Calculated properties

According to r²SCAN+rVV10, the band of the C-C stretch of CH bonded to two C and Ru (mixed with the bend of CH bonded to two C and Ru; the higher in wavenumber of 2 such; 2 modes per cell) at the reacting site before the step O-Ru(C5H5)(CO)2* + H2O → O-Ru(OH)(CO)2* + CpH (earlier: RuCpEt(CO)2 binds at O-H and loses Et as C2H6) on (101)-oriented alpha-cristobalite SiO2 with 4.9 Q3 Si-OH surface sites per nm² (1.6 nm² surface cell) (remark: not checked against measurements) has an IR intensity per cell from the dynamic dipole normal to the surface of 0.5 km/mol. At the DFT (r2SCAN) level, Fe on Al's site in NbAl3 (I4/mmm) (the lowest of the inequivalent sites) (remark: not checked against measurements) shows a dissolution energy of Fe with elemental bulk Fe and Al as reference states of 1.16 eV. According to HSE06 on r²SCAN geometries, an O atom (neighbours Ga at 1.92 Å (which has 4 O), Zn at 2.00 Å (4 O), Zn at 2.01 Å (4 O), Zn at 2.15 Å (4 O); 3.04 Å from the defect) at an O vacancy (charge 0; the missing O was bonded to 2 Ga and 1 Zn; nearest metals Ga at 1.7 Å, Zn at 1.9 Å, Ga at 2.9 Å, Ga at 3.0 Å and Ga at 3.6 Å) in amorphous Ga-Zn oxide (Ga:Zn = 1:1) (remark: such values missed their lab check; a learned potential made the glass; includes a lasting rearrangement of the glass) has a ¹⁷O C_Q of 3.14 MHz and a η (EFG) of 0.78. At the HSE06 + one-dimensional multiphonon theory level, Sn on Si's site next to Zn on Si's site in diamond cubic Si (Fd-3m) (net spin 0 μB at charge 0 and 1 μB at charge -1) (remark: from an extrapolated curve; other routes probably dominate; such values missed their lab check badly, and real capture can be far faster) shows a direct multiphonon electron capture cross-section at 300 K, charge state 0 of 2.2e-23 cm², a direct multiphonon electron capture cross-section at 450 K, charge state 0 of 1.2e-21 cm², a C_n (300 K, direct multiphonon capture, defect charge q = 0 before capture) of 4.6e-16 cm³/s and a thermal activation energy of σ_n near 300 K, electron capture at q = 0 of 0.25 eV. According to PBEsol on r²SCAN geometries, a hafnium substitutional on silicon (HfSi) in ruthenium monosilicide (Pm-3m, #221) (rich limits from the elemental reference phases or the onset of spontaneous vacancy formation, neglecting secondary compound phases) (remark: not checked against measurements) has a Hf impurity formation energy in the Ru-rich limit, referenced to bulk Hf of -0.79 eV and a Hf impurity formation energy in the Si-rich limit, referenced to bulk Hf of 0.13 eV. According to a mean-field microkinetic model on optB88-vdW//rev-vdW-DF2 (worse than guessing on published processes), Rh deposition on the Rh(100) surface by thermal ALD with CpRh(ethylene)2/O2/H2 cycles (doses: 10 Pa for 2 s then 100 Pa for 10 s then 100 Pa for 10 s, with 5 s purges) (remark: this model missed its lab check; the precursor already loosens a ligand as it lands; the model has no sink for the precursor's carbon, so any that stays limits growth; no sign that the precursor is stable; saturation is unsure, as dense layers rebuild the surface) has a T_max of the ALD window (temperature scan from 50 to 400 °C) of 400 °C. According to hybrid DFT (HSE06), oxygen interstitial close to the amorphous ZrO2/amorphous Al2O3 interface (1.5 Å into the amorphous Al2O3 from interface 1, bonded to 1 Al + 3 Zr at charge +2, bonded to 3 Al + 1 Zr at charge -2, Fermi level at the VBM of amorphous ZrO2, against O2 molecules) (remark: one site in one model; the defect moves or rebonds away from this site; its depth differs with its charge; not checked against measurements) has a defect formation energy E_f for q = +2 of -1.69 eV and a defect formation energy E_f for q = +1 of -0.09 eV. At the DD-r²SCAN level, an oxygen vacancy (VO) in zirconium(IV) silicate (I41/amd, #141) (net magnetization 1 μB (q = -1), 0 μB (q = -2), metastable geometry for q = -1) (remark: the spin is unsure; a lower electronic state was found; such values missed their lab check) shows a ΔE_rel at q = -1, initial geometry q = -2 of 1.02 eV, a mean number of phonons emitted (Huang–Rhys factor) on relaxing in charge state -1 from the charge -2 geometry of 29, a ħΩ (charge -1, -1/-2 configuration coordinate) of 28 meV, a ΔE_rel at q = -2, initial geometry q = -1 of 1.00 eV, a mean number of phonons emitted (Huang–Rhys factor) on relaxing in charge state -2 from the charge -1 geometry of 26 and a ħΩ (charge -2, -1/-2 configuration coordinate) of 31 meV. At the r²SCAN+rVV10 level, GaAs (110) surface, bare before adsorption, with 1.5 × 10¹⁴ F atoms/cm² adsorbed (1.35 nm² supercell) (remark: a rebuilt layer, which a real surface needn't reach; from a provisional projection) shows a mean ICOHP of the intact Ga–As back bonds before modification, for surface Ga bonded to 1 F of the added atoms of -5.55 eV and a mean ICOHP of the intact Ga–As back bonds after modification, for surface Ga bonded to 1 added F of -5.69 eV. At the DD-RSH-CAM level, a selenium substitutional on fluorine (SeF) in trigonal yttrium oxide fluoride (remark: an unsure finite-size correction; the host's gap may be too wide; this method missed its lab check) shows a trap level E_t − E_v (+/5+) of 3.14 eV and a trap depth E_c − E_t (+/5+) of 5.38 eV. At the ωB97M-V/C-PCM//B3LYP-D4 with no outer waters and a literature proton hydration energy level, the loss of H⁺ and H2O from the neutral complex [CeF3(H2O)4] to form [CeF3(OH)(H2O)2]⁻ in water (remark: the same calculation in ωB97M-V/SMD missed its lab check) shows a pKa value at 25 °C of 12.6. At the r²SCAN on HSE06 geometries level, the scandium-hydrogen pair (Sc_Zr–H_i) in monoclinic zirconium(IV) oxide (P21/c, #14) (charge -1, spin 1/2, about C1 symmetry, nucleus: Zr with 7 O at 2.09 to 2.26 Å, 3.35 Å from the atom with the most spin) (remark: hardly checked against measurements for such a metal; this charge is never the stable one; the orbital term is left out, and may be large; the isotropic part lacks core polarization; in a test radical the isotropic part was over 25% off the all-electron value) shows a Zr-91 spin-dipolar hyperfine constant A_dip (A∥ = A_iso + 2A_dip) of -4.95 MHz. At the r²SCAN on HSE06 geometries level, the lutetium-zirconium pair (LuHf–ZrHf) in monoclinic hafnium(IV) oxide (P21/c, #14) (charge 0, spin 1/2, about C1 symmetry, nucleus: Lu with 7 O at 2.14 to 2.33 Å, part of the defect, 2.25 Å from the atom with the most spin) shows an atomic spin population (Voronoi partitioning) of 0.009 electrons. At the HSE06 ΔSCF level, an N atom (bonded to 3 Si at 1.69 to 1.80 Å; 2.8 Å from the defect's centre; 1.5 Å into the amorphous Si3N4 from the interface) at an N dangling bond (backed by two Si) with Se in place of the N (charge 0; 4.2 Å into the amorphous Si3N4 from the interface) in a stack of SiO2 on Si3N4 (remark: atoms' shifts narrowly missed their lab check; one small model of the interface) shows a N 1s core-level shift relative to the same atom in the defect-free structure of -0.26 eV. At the hybrid DFT (HSE06) level, the hafnium-nitrogen pair (HfAl–NO) in corundum (aluminum(III) oxide) (lowest-energy structure taken separately for each charge) (remark: not checked against measurements) shows a trap level E_t − E_v (−/0) of 7.48 eV, a pressure coefficient of the energy separation from the VBM up to the (0/-1) level of 14 meV/GPa and a pressure coefficient of E_C − ε(0/-1) of 38 meV/GPa. At the G0W0@ωB97X-D3(BJ)//ωB97X-D3(BJ) level, gaseous Rh(SiH3)(CO)3 (name: tricarbonyl(silyl)rhodium) (remark: not checked against measurements) shows a negative of the energy of occupied level 7 relative to vacuum, counted from the highest, degenerate levels grouped of 12.2 eV, a negative of the energy of occupied level 8 relative to vacuum, counted from the highest, degenerate levels grouped of 15.0 eV, a negative of the energy of occupied level 9 relative to vacuum, counted from the highest, degenerate levels grouped of 16.0 eV, a negative of the energy of occupied level 10 relative to vacuum, counted from the highest, degenerate levels grouped of 16.4 eV, a negative of the energy of occupied level 11 relative to vacuum, counted from the highest, degenerate levels grouped of 16.8 eV and a negative of the energy of occupied level 12 relative to vacuum, counted from the highest, degenerate levels grouped of 17.7 eV. At the rev-vdW-DF2 level, the band of the antisymmetric stretch of H bonded to B and Ge (one mode per cell) at the reacting site after the step B2H6(g) → BH3* + BH3(g) (at two bonded surface atoms (bare Ge and bare Ge)) on otherwise H-passivated (110) surface of Ge (1.4 nm² surface cell) (remark: the product may have lower forms) shows a wave number (harmonic) of 1188 cm-1. At the transition-state theory with Eckart tunneling on ωB97M-V//ωB97X-D3(BJ) level, the gas-phase silylation MoH2Cp2 + Si2Cl6 → MoH(SiCl3)Cp2 + SiHCl3 (remark: not checked against measurements; part of the path wasn't followed, so the barrier may be higher) shows a log10 rate constant (cm3 molecule-1 s-1, 100 °C, high-P limit) of -28.1, a log10 rate constant (cm3 molecule-1 s-1, 200 °C, high-P limit) of -25.6, a log10 rate constant (cm3 molecule-1 s-1, 300 °C, high-P limit) of -23.9 and a log10 rate constant (cm3 molecule-1 s-1, 400 °C, high-P limit) of -22.7. At the r²SCAN+rVV10//rev-vdW-DF2 level, the reaction AlH3(N(CH3)3)* → AlH3* + N(CH3)3* on Al-terminated RuAl(100) precovered with 1.9 dmbd per nm² (1.61 nm² cell, dmbd: 2,3-dimethylbutadiene) (remark: the same calculation in rev-vdW-DF2 missed its lab check on clean surfaces' barriers; only an estimate, as no saddle converged) shows an activation energy from the adsorbed reactant of 1.26 eV and an apparent activation energy relative to the gas-phase reactant of -0.97 eV. At the rev-vdW-DF2 with HSE06 band edges level, a lithium substitutional on yttrium (LiY) in YAG (yttrium aluminium garnet) (Ia-3d, #230) (chemical potentials referenced to the elemental phases) (remark: not checked against measurements) shows a ΔH_f (E_F = E_VBM + E_g/2) of 6.25 eV and a q minimizing the formation energy E_f(q) at E_F = E_g/2 above the VBM of -2 e. According to r²SCAN molecular dynamics, one impact of a neutral 50 eV Ar atom on Si3N4(0001) (β phase, NH2 coverage: 6.0 nm⁻², NH coverage: 6.0 nm⁻²) (incident along the normal, on a line that passes 1.55 Å from H 0.1 Å above the top and 0.40 Å from H 0.8 Å below the top, slab at 0 K, depths below the host's highest atom, negative above it) (remark: one trajectory, not a mean) has a change in potential energy ΔU at t = 23.1 fs of 18.49 eV, a change in potential energy ΔU at t = 30.2 fs of 20.32 eV, a change in potential energy ΔU at t = 65.7 fs of 35.20 eV, a change in potential energy ΔU at t = 105.5 fs of 23.57 eV, a change in potential energy ΔU at t = 146.9 fs of 13.17 eV and a change in potential energy ΔU at t = 171.7 fs of 17.12 eV. At the r²SCAN+rVV10 level, the reaction Si-O + CH3OH → Si-OCH3 + H-O of one molecule with one Si-O bond in Si32C16O48H32 model of organosilicate glass (SiCOH) in which one bridge in four is CH2 (attack on Si bonded to 3 O and 1 C, cleaving one typical 1.62 Å bond to O that bridges 2 Si at 143°) (remark: this method missed its lab check on reaction energies; the glass is a bond-switching model; other bonds change too) shows an E(product) − E(empty glass) − E(free molecule) of 1.06 eV. At the r²SCAN on HSE06 geometries level, the hafnium-magnesium pair (HfAl–MgAl) in aluminium nitride (charge +1, spin 1/2, about Cs symmetry, nucleus: Mg with 4 N at 1.99 to 2.18 Å, part of the defect, 2.18 Å from the atom with the most spin) shows a ²⁵Mg quadrupolar coupling constant C_Q of 17.0 MHz and an atomic spin population (Voronoi partitioning) of 0.024 electrons. At the PBEsol on r²SCAN geometries level, vanadium diffusion by exchange with a vacancy in nickel monoaluminide (Pm-3m, #221) (replacing aluminum, with an aluminum-site vacancy as its partner) (remark: the same calculation in r2SCAN missed its lab check) shows an extrinsic diffusion activation energy (fixed vacancy concentration) of 2.25 eV.